Formula & Space group & System & Method & Remark & Result \\
\hline
ordered Bi$_2$S$_{0.5}$Se$_{2.5}$ & Cm & - & PBEsol+D3(BJ) & - & calculated band gap 0.51 eV \\
Ta$_2$ZrC & Cmmm & - & SevenNet-l3i5 (machine-learned potential) & - & enthalpy of formation -0.37 eV atom⁻¹ \\
Y4SnC2Bi & P-6m2 & - & r2SCAN & - & density of states within about 0.4 eV of the Fermi energy 0.291 states/eV per atom \\
Ni$_4$Co$_4$Fe(001) slab & I4/mmm & film thickness 3.5 Å & r2SCAN & - & surface energy per unit area 2.44 J/m^2 \\
Sn$_2$Co$_2$Ca & I4/mmm & - & r2SCAN & - & lattice parameter a 4.210 Å; lattice constant c 11.16 Å; crystallographic density D$_x$ 6.638 g/cm³; mean NN distance 2.649 Å; minimum distance between any two atoms 2.480 Å \\
GaFe$_5$(100) slab & C2/m & film thickness 13.8 Å & HSE06 & - & density of states within about 0.2 eV of the Fermi energy 0.303 states/eV per atom; spin polarization near the Fermi level -15.64 %; maximum local spin moment 3.148 μ_B \\
IrCa$_4$O$_6$ & R$\bar{3}$c & Ba at the Ca position (BaCa) (6-fold site), 1 in every 16 substituted & TM & - & total spin magnetic moment of the cell 4 μ_B; maximum local spin moment 0.616 μ_B \\
Zr2Sb & I4/mmm & neutral Sb vacancy, 30-atom cell & GAM & - & density of states within about 0.4 eV of the Fermi energy 0.782 states/eV per atom \\
ordered CdS$_{0.5}$Se$_{0.5}$(010) slab & Pmmn & film thickness 11.0 Å & MS-PBEl & - & calculated band gap 0.29 eV \\
MnBiSe$_3$ & P2$_1$/m & - & PBEsol & - & lattice parameter a 5.984 Å; b-axis lattice constant 3.638 Å; lattice constant c 10.59 Å; crystallographic density D$_x$ 7.216 g/cm³; mean NN distance 2.589 Å; conventional unit cell angle β 91.47 ° \\
MnAu7 & I4/mmm & neutral Mn-on-Au antisite (site 2 of 3), 32-atom cell & SOGGA & - & density of states within about 0.4 eV of the Fermi energy 0.406 states/eV per atom; spin polarization near the Fermi level -0.62 %; total spin magnetic moment of the cell 3.796 μ_B; maximum local spin moment 4.102 μ_B \\
CoRu$_2$ & P$\bar{3}$m1 & Fe at the Ru position (FeRu), 1 in every 18 substituted & HSE06 & doubtful & energy of substitution -0.25 eV \\
ScCr2Ga4 & I4/mmm & - & PBEsol+DMFT & - & calculated band gap 0.00 eV \\
WN2 & Fd-3m & Nb substituting for W, 1 in 8 & WC & - & energy of substitution 0.17 eV \\
ordered Hf$_{0.2}$Zr$_{0.8}$Zn & P4/mmm & - & HISS & - & calculated band gap 0.00 eV \\
CdHg4Zn3S8 & P3m1 & neutral Hg vacancy (site 2 of 4), 48-atom cell, from the pure elements & HSE06 & doubtful: it includes the strain energy of another functional's geometry & defect formation energy 3.17 eV \\
BaCaMgMoO6 & F-43m & - & PET-MAD-S 1.6 (machine-learned potential) & - & largest normal-mode wavenumber at the simulation cell's Brillouin-zone center 823.5 cm^-1 \\
W$_2$Ta$_3$C$_5$ & Immm & - & BEEF-vdW & doubtful: it includes the strain energy of another functional's geometry & enthalpy of formation -0.27 eV atom⁻¹ \\
Mg$_2$CaS$_3$ & Immm & - & HISS & - & calculated lowest direct band-gap energy E$_{dir}$ 4.834 eV; hole conductivity effective mass (directional harmonic mean) 0.541 mₑ \\
SnPdS$_4$ & P2/m & Ag at the Pd position (AgPd), x_Ag = 25% & rVV10 & - & density of states within about 0.4 eV of the Fermi energy 0.251 states/eV per atom \\
β-gallium sesquioxide & C2/m & Rh at the Ga position (RhGa) (6-fold site), 1 in every 12 substituted & MACE-MPA-0+D3(BJ) (machine-learned potential) & - & energy of substitution 3.48 eV \\
IrTi$_4$Zr & C2/m & - & HSE03 & - & density of states within about 0.2 eV of the Fermi energy 0.701 states/eV per atom \\
Bi$_2$AgPt(10$\bar{1}$0) slab & P$\bar{3}$m1 & film thickness 3.8 Å & BLYP & doubtful: it includes the strain energy of another functional's geometry & surface energy per unit area 0.15 J/m^2 \\
Al$_4$NiRh$_2$Ir(10$\bar{1}$0) slab & R$\bar{3}$m & film thickness 3.6 Å & HISS & - & density of states within about 0.2 eV of the Fermi energy 0.228 states/eV per atom \\
SnPt$_2$U & P6$_3$/mmc & - & MACE-MPA-0 (machine-learned potential) & - & cell volume per atom 22.2 Å^3/atom \\
AlIn$_3$AsSb$_3$ & P3m1 & neutral In-on-Sb antisite defect (InSb) (site 3 of 3), 32-atom cell, chemical potentials of the pure elements & r2SCAN+SOC & doubtful: it includes the strain energy of another functional's geometry & defect formation energy 1.45 eV \\
Al$_3$NiRhIr & P3m1 & neutral Ir vacancy (VIr), 36-atom cell, chemical potentials of the pure elements & PET-OMat-S (machine-learned potential) & - & defect formation energy 1.68 eV \\
VSnS4 & Imma & - & r2SCAN & - & lattice parameter a 6.685 Å; b-axis lattice constant 7.458 Å; lattice constant c 10.27 Å; crystallographic density D$_x$ 3.863 g/cm³; mean NN distance 2.427 Å; minimum distance between any two atoms 2.391 Å \\
Ga$_2$IrLa$_5$ & Pbam & - & vdW-DF & - & density of states within about 0.4 eV of the Fermi energy 1.116 states/eV per atom \\
CoFe$_5$(11$\bar{2}$0) slab & P$\bar{3}$m1 & film thickness 4.0 Å & PBEsol & - & workfunction 4.88 eV \\
SrPbTi2O6 & C2/m & neutral Ti-on-Sr antisite, 40-atom cell & TM & doubtful & total spin magnetic moment of the cell 0.295 μ_B; maximum local spin moment 0.511 μ_B \\
AlAg$_3$ & C2/c & Au at the Ag position (AuAg) (next to 8 Ag and 4 Al), 1 in every 24 substituted & mBEEF & - & density of states within about 0.4 eV of the Fermi energy 0.274 states/eV per atom \\